Calculated properties

SiSn in P6_3mc, +2.25% equibiaxial strain in (0001), other strain components zero / LDA / energy relative to the unstrained cell 13.22 meV/atom / mean in-plane stress, positive in tension 3.380 GPa
MgGeN2 in R3m, +2.4% biaxial strain in the (0001) plane, other dimensions held / PET-MAD-S 1.6 (machine-learned potential) / energy relative to the unstrained cell 14.74 meV/atom / mean in-plane stress, positive in tension 7.769 GPa
2H-SnS2, -2.25% strain along the [1-100] axis, no transverse cell relaxation / SevenNet-l3i5+D3(BJ) (machine-learned potential) / energy relative to the unstrained cell 4.411 meV/atom / uniaxial stress, positive in tension -2.867 GPa
SiGe in P-3m1, ε_[0001] = +2.4%, uniaxial / MACE-MPA-0 (machine-learned potential) / energy relative to the unstrained cell 6.712 meV/atom / uniaxial stress, positive in tension 4.025 GPa
AlN, ε_[1-100] = +3%, uniaxial / MEAM (force field) / energy relative to the unstrained cell 4.940 meV/atom / uniaxial stress, positive in tension 4.886 GPa
NaNCO in R3m, (0001) plane strained biaxially by +2% / SevenNet-0 (machine-learned potential) / energy relative to the unstrained cell 1.476 meV/atom / mean in-plane stress, positive in tension 0.758 GPa
zinc blende BeSe, ε_[110] = -2.4%, uniaxial / GFN1-xTB (tight binding) / energy relative to the unstrained cell 5.500 meV/atom / uniaxial stress, positive in tension -4.407 GPa
Ga3NP2 in I-4m2, +1.5% equibiaxial strain in (001), other strain components zero / PET-OMat-S (machine-learned potential) / energy relative to the unstrained cell 5.218 meV/atom / mean in-plane stress, positive in tension 3.083 GPa
D022 Al3Ti in I4/mmm, (001) plane strained biaxially by -0.75% / SevenNet-l3i5 (machine-learned potential) / energy relative to the unstrained cell 1.174 meV/atom / mean in-plane stress, positive in tension -1.603 GPa
hcp Ti, (0001) plane strained biaxially by -2.4% / PET-OMAD-S (machine-learned potential) / energy relative to the unstrained cell 11.25 meV/atom / mean in-plane stress, positive in tension -4.474 GPa
Ge3Si in P-4m2, +3% equibiaxial strain in (001), other strain components zero / MACE-MPA-0 (machine-learned potential) / energy relative to the unstrained cell 19.95 meV/atom / mean in-plane stress, positive in tension 4.343 GPa
ZnSiN2 in P3m1, (0001) plane strained biaxially by +1% / PET-OMat-S (machine-learned potential) / energy relative to the unstrained cell 2.416 meV/atom / mean in-plane stress, positive in tension 3.547 GPa
InNaO2 in R-3m, ε_[0001] = -0.5%, uniaxial / LDA / energy relative to the unstrained cell 0.130 meV/atom / uniaxial stress, positive in tension -0.699 GPa
AlSb in F-43m, +3% biaxial strain in the (110) plane, other dimensions held / PBEsol / energy relative to the unstrained cell 20.18 meV/atom / mean in-plane stress, positive in tension 3.428 GPa
ZnMgO2 in P4/mmm, (110) plane strained biaxially by +1.6% / LDA / energy relative to the unstrained cell 4.310 meV/atom / mean in-plane stress, positive in tension 4.417 GPa
ZnO in F-43m, -4.5% uniaxial strain along [111] / Tersoff (force field) / energy relative to the unstrained cell 11.09 meV/atom / uniaxial stress, positive in tension -6.319 GPa
AlAs, ε_[001] = +1.6%, uniaxial / GFN1-xTB (tight binding) / energy relative to the unstrained cell 0.814 meV/atom / uniaxial stress, positive in tension 0.793 GPa
gamma-AlTi, ε_[110] = +2%, uniaxial / MEAM (force field) / energy relative to the unstrained cell 2.020 meV/atom / uniaxial stress, positive in tension 1.887 GPa
AlGaP2 in P-4m2, +2% equibiaxial strain in (001), other strain components zero / GFN1-xTB (tight binding) / energy relative to the unstrained cell 8.210 meV/atom / mean in-plane stress, positive in tension 2.859 GPa
Mo in Im-3m, +4.5% shear strain between [001] and [110] / PBEsol (remark: doubtful) / energy relative to the unstrained cell 11.32 meV/atom
delta-Al3Ni2 in P-3m1, +3% uniaxial strain along [0001] / PW91 (remark: doubtful) / energy relative to the unstrained cell 9.729 meV/atom
Al3Cu2 in P-3m1, (0001) plane strained biaxially by +1% / PET-MAD-S 1.6 (machine-learned potential) / energy relative to the unstrained cell 2.273 meV/atom / mean in-plane stress, positive in tension 2.440 GPa
GaN, -3% strain along the [0001] axis, no transverse cell relaxation / GFN1-xTB (tight binding) / energy relative to the unstrained cell 7.694 meV/atom / uniaxial stress, positive in tension -6.473 GPa
K2Te in Fm-3m, +2% strain along the [001] axis, no transverse cell relaxation / PET-OMat-S+D3(BJ) (machine-learned potential) / energy relative to the unstrained cell 1.384 meV/atom / uniaxial stress, positive in tension 0.495 GPa